1. orthorhombic KGaI<sub>2</sub> in #63, (010) face: r2SCAN+rVV10 ionisation energy 5.4 eV
2. TiN: the TiN(001) surface with 1 Cl and 2 H added, and 1 N removed, structure 0fa30d: our DFT code (PBEsol) energy relative to the initial configuration -0.39 eV
3. orthorhombic ErPt in #63, (110) face: DFT (r2SCAN) workfunction 2.6 eV
4. hexagonal LaIr<sub>3</sub>B<sub>2</sub> in #191: DFT (r2SCAN) D<sub>calc</sub> 14.69 g/cm^3, energy relative to competing phases 41 meV per atom, cohesive energy 6.97 eV/atom, D(E<sub>F</sub>) 0.33 per eV per atom
5. orthorhombic Gd<sub>2</sub>Pt<sub>8</sub>P in #38: DFT (r2SCAN) mean atomic volume 18 Å^3/atom
6. rhombohedral Ba<sub>2</sub>SbH in #166: r2SCAN+rVV10 D<sub>calc</sub> 5.05 g/cm^3, energy relative to competing phases 202 meV per atom, cohesive energy 3.32 eV/atom
7. Si: silicon with 2 Na and 1 H added, and 1 Si removed, in charge state −1, structure 4443df: our DFT code (PBEsol) energy relative to the initial configuration 0.45 eV
8. Sr2ZnGe2OSe6 in P-421m: DFT (r2SCAN) mean atomic volume 26 Å^3/atom
9. cubic HgBe<sub>15</sub>S<sub>16</sub> in #217: DFT (r2SCAN) D<sub>calc</sub> 2.93 g/cm^3, energy relative to competing phases 29 meV per atom
10. AlAsO<sub>4</sub> (framework type CHA) with Zn and a charge-balancing H⁺: r2SCAN-D4 binding energy of NH<sub>3</sub> 153 kJ/mol, binding energy of H<sub>2</sub>O 92.9 kJ/mol, binding energy of PH<sub>3</sub> 92.0 kJ/mol
11. RbNbB2O6 in Cm: hybrid DFT (HSE06) calculated E<sub>g</sub>^dir 5.94 eV
12. solid solution of 25 mol% GaP in GaAs, Zn-doped at a level of 10^20.7 cm⁻³, after growth at 1000 °C with anion share 0.6: VASP (PBEsol) log₁₀ solid solubility (cm⁻³) 21.16
13. triclinic RuMo<sub>2</sub>Se<sub>4</sub> in #2: r2SCAN+rVV10 formation energy per atom -0.7 eV/atom
14. GaIn<sub>3</sub>Sb<sub>4</sub> deformed to −0.3% strain: golden rule on k·p from HSE with spin-orbit coupling, exact exchange interpolated by composition bimolecular recombination coefficient B 0.465 10⁻¹⁰ cm³/s
15. CsCu4Sb2 in P63/mmc: r2SCAN+rVV10 D<sub>calc</sub> 6.82 g/cm^3, energy relative to competing phases 32 meV per atom, cohesive energy 3.43 eV/atom, D(E<sub>F</sub>) 0.25 per eV per atom
16. Ca overlayer separated from the (110) face of GaP by 3 silicon planes: DFT-PBEsol midgap state density (log10) 13.16 per eV and cm², interfacial work of separation 2.98 J m⁻²